Within CHGNet 0.3.0 (machine-learned potential), monoclinic copper germanium sulfide (space group Cc) (+1% (001) biaxial strain) is found to have an energy relative to the unstrained cell of 0.552 meV/atom and a mean in-plane stress, positive in tension of 0.424 GPa.